ordered BaSn0.5Ge0.5O3 (P21) was studied in HSE, where its formation energy equals -2.28 eV/atom.
aluminum niobate (AlNbO4) (C2/c) was studied in MS2 (remark: doubtful: it includes the strain energy of another functional's geometry), where its formation energy equals -2.97 eV/atom.
CdSnSCl2 (Cmcm) was studied in r2SCAN+rVV10, where its formation energy equals -1.07 eV/atom.
Within WC, SrRhGa3 (I4mm) (remark: doubtful: it includes the strain energy of another functional's geometry) is found to have a formation energy of -0.57 eV/atom.
Sr2AlGeAs (P21/m) was studied in WC, where its formation energy equals -0.79 eV/atom.
Within MACE-MPA-0+D3(BJ) (machine-learned potential), RbScTe2 (P63/mmc) is found to have a formation energy of -1.26 eV/atom.
Ti3Rh6Fe2Co (C2/m) was studied in PET-OMat-S (machine-learned potential), where its formation energy equals -0.49 eV/atom.
CrPd4 (I4/m) was studied in r2SCAN+rVV10 (remark: not the ground state; doubtful: it includes the strain energy of another functional's geometry), where its formation energy equals -0.10 eV/atom.
Within rMS-RPBEl, MgLaInSiO6 (I-4) is found to have a formation energy of -2.40 eV/atom.
HfMo2Ti2S5Se5 (Cm) was studied in HSE (remark: doubtful: it includes the strain energy of another functional's geometry), where its formation energy equals -1.04 eV/atom.
MgRh4Se8 (F-43m) was studied in rMS-RPBEl (remark: doubtful: it includes the strain energy of another functional's geometry), where its formation energy equals -0.42 eV/atom.
Ti4SiN3 (P63/mmc) was studied in r²SCAN, where its formation energy equals -1.65 eV/atom.
Within rVV10, Zr3TiS4Se4 (Cm) is found to have a formation energy of -1.43 eV/atom.
Within vdW-DF3-opt1, Rh4Pd (Immm) (remark: doubtful: it includes the strain energy of another functional's geometry) is found to have a formation energy of 0.05 eV/atom.
Within GGA-PBEsol, Ca5Zn4Ge (P4/mmm) is found to have a formation energy of -0.28 eV/atom.
ordered HfZrMo0.25W0.75Ir (P-43m) was studied in HSE, where its formation energy equals -0.48 eV/atom.
In6P5As (C2) was studied in GGA-PBEsol, where its formation energy equals -0.20 eV/atom.
KCuHfS3 (Cmcm) was studied in GGA-PBEsol, where its formation energy equals -1.33 eV/atom.
Ir2Si (Pnma) was studied in GGA-PBEsol, where its formation energy equals -0.51 eV/atom.
Ag5Al (Cmmm) was studied in r2SCAN+D4, where its formation energy equals -0.02 eV/atom.
Within GGA-PBEsol, Ni2AuAgSn4 (C2/m) is found to have a formation energy of -0.22 eV/atom.
Within HSE, HfCrP (P-62m) is found to have a formation energy of -0.69 eV/atom.
Within WC, Sr2LaFeO6 (Fm-3m) (remark: not the ground state) is found to have a formation energy of -2.55 eV/atom.
Within HSE, Rb2MgClBr3 (Immm) is found to have a formation energy of -1.91 eV/atom.